Computed values

Formula	Space group	Case	Method	Smallest-magnitude principal component of the carbon-13 HFC tensor [MHz]	Principal ¹³C hyperfine coupling constant of intermediate magnitude [MHz]	Largest-magnitude principal component of the carbon-13 HFC tensor [MHz]	Core polarisation term of the ¹³C isotropic HFCC [MHz]
C	Fd-3m	Mo on C's site, charge -1, spin 1/2, about D2d symmetry, nucleus: C with 3 C at 1.50 Å and 1 Mo at 1.86 Å, 1.86 Å from the atom with the most spin, mean of 4 alike	HSE06	-12.5	-14.2	-14.7	2.65
3C-silicon carbide	-	Cu_Si center, 3C polytype, charge 0, spin 3/2, about Td symmetry, nucleus: C with 4 Si at 1.88 to 1.89 Å, 4.76 Å from the atom with the most spin, mean of 12 alike	HSE06	2.62	2.65	6.62	-1.32